Simulation summary

Formula  Case  Theory  Remark  Barrier height from the separately adsorbed reactants [eV]
reaction of adsorbed cyclo[CH2CHCHCH2CHCHCHCH] with adsorbed O to adsorbed cyclo[CH2CHCHCHCHCHCHCH] and OH on Rh(100)  -  optB88-vdW//rev-vdW-DF2  the same calculation in rev-vdW-DF2 missed its lab check  1.12
CCCH2CH2CHO + O → CCCH2CH2CO + OH reaction with all species adsorbed on Ir(100)  -  r2SCAN+rVV10//rev-vdW-DF2  the same calculation in rev-vdW-DF2 missed its lab check  0.62
reaction Ru(dmbd)(CO)3* + O* → Ru(CH3C(CH2)C(CH2)CH2)(CO)3* + OH* on Ru(10-15)  dmbd: 2,3-dimethylbutadiene  rev-vdW-DF2  this method missed its lab check  1.64
surface reaction SiH4* + F* ⟶ SiH3* + HF* over Si-terminated NbSi2(10-12) with 16.3 nm⁻² of preadsorbed F  in-plane cell area 1.53 nm²  optB88-vdW//rev-vdW-DF2  the same calculation in rev-vdW-DF2 missed its lab check on clean surfaces' barriers; the surface itself rearranges; it may split as it lands; the layer rearranges into a higher form than its reference, and a lower one may exist; the layer has a lower arrangement that the search missed; may include a further rebuilding of the surface; only an estimate, as no saddle converged  3.12
elementary step AlH3(ads) + CuCl(ads) → AlH3Cl(ads) + Cu(ads) on η2-CuAl(001) (Al/Cu termination, axes b < c < a)  -  optB88-vdW//rev-vdW-DF2  the same calculation in rev-vdW-DF2 missed its lab check; a lower path, on which other bonds change too, may exist  0.84
reaction Hf(N(CH3)2)(NH2)(Cp)* + H* → Hf(NH2)(Cp)* + HN(CH3)2* on Hf/N-terminated HfN(100)  -  r2SCAN+rVV10//rev-vdW-DF2  the same calculation in rev-vdW-DF2 missed its lab check; the saddle is only one stage's, and another may be higher; DFT didn't follow the whole path  2.27
ZrCpCl3_ads + AlH3_ads → ZrCpCl2_ads + AlH3Cl_ads on Al-terminated D0_23-ZrAl3(110)  -  r2SCAN+rVV10//rev-vdW-DF2  the same calculation in rev-vdW-DF2 missed its lab check; the saddle is mainly another motion than the bond's breaking; further bonds break past the saddle  0.53
H2_ads + O_ads -> OH_ads + H_ads on Mo5Si3(110) (Si-terminated)  -  RPBE//rev-vdW-DF2  DFT didn't follow the whole path  1.06